First-principles data

(101̄0) α-quartz SiO₂ bearing 7.6 vicinal OH groups per nm², etch step (*O)2SiF2 + HF(g) + HF(g) → (*O)SiF3 + *OH + HF(g) (HF breaking the Si-O back bond, with a second HF as the proton's relay; once the site has reacted with 1 HF), 1.31 nm² cell
functional: HSE06-D3(BJ)//r2SCAN+rVV10 with a ωB97M-V cluster correction
remark: r2SCAN+rVV10 missed its lab check on barriers; a higher saddle may lie on the way
forward barrier from the adsorbed state: 1.91 eV
TS energy relative to isolated reactants: 0.69 eV
activation energy of the reverse reaction starting from the adsorbed products: 0.86 eV

indium(III) phosphide, Sn dopant on an In site adjacent to a P vacancy, charge +1, spin 1/2, about Cs symmetry, nucleus: P with 4 In at 2.55 to 2.58 Å, 2.55 Å from the atom with the most spin, mean of 2 alike
functional: HSE06
remark: this charge is never the stable one
∫(ρ↑ − ρ↓) dV over the atom's Voronoi cell: 0.052 electrons
s contribution to the site's PAW-sphere spin magnetisation: 0.005 electrons
site-projected net spin of p character (PAW sphere): 0.024 electrons
d contribution to the site's PAW-sphere spin magnetisation: 0.001 electrons

MgZnO₂ (magnesium zinc oxide) (Pmc2₁, #26), W dopant on a Zn site, an ordered alloy
functional: r2SCAN
nearest-neighbour distance dNN of W (neighbour: O), charge 0: 1.81 Å
displacement of W from the lattice site in charge state 0: 0.42 Å

aqueous-phase hydrolysis of the Sn-O linkage by water in the Sn(OH)-OSnOH cluster representing SnO, 3 further explicit waters, in pure water, hydrolysis
functional: ωB97M-V/C-PCM//B3LYP-D4
remark: this method missed its lab check; no saddle was found, so a constrained structure stands in for it; includes the metal's uptake of water; the metal may hold too few waters; forms with a further bridge, which can be much lower, were left out
ΔG‡ (Sn–O cleavage, 25 °C, vs. separated reactants): -70.2 kJ/mol

V_O + H near the interface of amorphous HfO₂ on single-layer MoS₂, 1.1 Å into the amorphous HfO2 from interface 1
functional: TASK
remark: one site in one model; a metastable level in HSE06; the passivant doesn't stay bonded at the defect; includes a wider rearrangement of the stack; a broken-symmetry spin state; its depth differs with its charge; the same calculation in HSE06 missed its lab check
(0/-1) charge transition level above the VBM of monolayer MoS₂: 1.61 eV

N/1T-PtS₂ monolayer (single adatom)
functional: HSE06+D3(BJ)//r2SCAN+rVV10
remark: not checked against measurements; the adatom is metastable, as it's lower once it enters or rearranges the surface
Ead, free-atom reference (negative for exothermic adsorption): -2.073 eV

zinc(II) oxide, S dopant on an O site adjacent to an O vacancy, net spin 0 μB at charge +2 and 1 μB at charge +1, in a metastable form at charge +1
functional: DD-r2SCAN
remark: one charge is never the lowest (negative U)
double donor level (2+/+) above Ev: 2.44 eV
double donor level (2+/+) below Ec: 0.91 eV

the reaction SiCl2CH3* → CH3* + SiCl2* on Si/Ti-terminated Ti5Si3(0001)
functional: rev-vdW-DF2
remark: not checked against measurements; the program warned about an electronic state
reaction energy with each species adsorbed separately: -0.53 eV

bare monoclinic ZrO2(-111), O atom (bonded to C, and to Zr of the surface; O-C 1.16 Å, O-surface Zr 2.49 Å; one of 2 alike) of intact adsorbed dicobalt hexacarbonyl tert-butylacetylene, coverage 0.75 per nm²
functional: r2SCAN ΔSCF on r2SCAN+rVV10 geometries
remark: not checked against measurements; at best metastable, as a reacted form is lower
initial-state part of the O 1s shift (relative to O bonded to C in gaseous CCTBA): -0.03 eV

C-doped tetragonal (P42/nmc) HfO₂ with C on 1.56% of anion sites and charge-compensating O vacancies on 1.56% of O sites, stress-free, Hf32CO62 cell
functional: r2SCAN+rVV10
remark: the tetragonal cell is distorted, and is tetragonal only on average
average Bader charge per Hf atom: 2.72 e
average Bader charge per O atom: -1.37 e
average Bader charge per C atom: -2.04 e

β-Ga2O3 (C2/m), Mg on Ga's site next to a vacancy of Ga, on the Ga site with 4 O neighbours at a mean 1.84 Å and the Ga site with 6 O neighbours at a mean 2.00 Å, net spin 2 μB at charge -2 and 1 μB at charge -3, in a metastable form at charge -2
functional: HISS
remark: the pair isn't bound at some charges; an unsure charge correction; its two charges lie on unlike sites
mass-weighted atomic displacement between the relaxed -2 and -3 charge states: 2.97 amu^½ Å
peak atomic displacement for the -2/-3 charge-state pair: 0.18 Å

magnesium-doped ZrO₂ in the polar Pca2_1 phase, Mg on 6.25% of cation sites with compensating V_O on 3.12% of O sites, (111) film at 0% biaxial strain, one quasi-random Zr30Mg2O62 cell, lowest unconstrained path found for polarization reversal in 32 formula units
functional: HSE06 on r2SCAN+rVV10 geometries
remark: not checked against measurements
ΔEsw (switching barrier): 12.5 meV per formula unit

gaseous AlMe2(hmds), name: (bis(trimethylsilyl)amido)dimethylaluminium
functional: ωB97M-V//ωB97X-D3(BJ)
E(cation, optimized) − E(cation, neutral geometry): -0.53 eV

wurtzite CdSe (P63mc) with Al on 1.39% of the Cd sites (2.4×10²⁰ cm⁻³), periodic array of neutral dopants, at the undoped r2SCAN+rVV10 lattice, no spin-orbit coupling
functional: TASK on r2SCAN geometries
remark: not checked against measurements
Fermi level relative to the conduction band minimum: 0.679 eV

an extra Pt atom in amorphous Ta40W35Si25, relaxed from the largest voids, mean over sites
functional: r2SCAN
remark: a learned potential made the glass
Bader charge of Pt at the transition state of the easiest hop: -1.71 e
V_Bader(Pt) at the lowest-barrier saddle point: 20.7 Å^3
magnetic moment of Pt at the saddle point of the lowest-barrier hop: 0 μ_B
Pt nearest-neighbor distance in the transition state of the easiest hop: 2.37 Å

HZO (P1̄, #2), Ta interstitial defect, an ordered alloy
functional: HSE06
nearest-neighbour distance dNN of Ta (neighbour: O), charge -1: 2.07 Å